First-principles data

According to r²SCAN+rVV10, the reaction Si-C + HF → Si-F + H-C of one molecule with one Si-C bond in H-containing amorphous SiOCN (11 at.% H, simulated as Si40O40N18C10H14) (at one 1.98 Å bond picked for a low product, with the attacked Si bonded to 3 O and 1 C, and the leaving C to 2 H and 2 Si at angles of 101°, 102° and 140° to the bond, in the product) (remark: the glass is a bond-switching model) has a leaving-group distance d(Si–C_lg) at the attacked Si of 4.32 Å, a distance of the molecule's fluorine atom from the attacked silicon atom of 1.58 Å, a distance d(F–H) between the molecule's F and the H being transferred of 2.10 Å and an interatomic distance between the departing C and the migrating H of 1.09 Å.